orthorhombic Cs₂AlH₃ in Cmcm | r2SCAN | density ρ 3.08 g/cc | formation energy with respect to competing phases 17 meV per atom | cohesive energy 2.24 eV/atom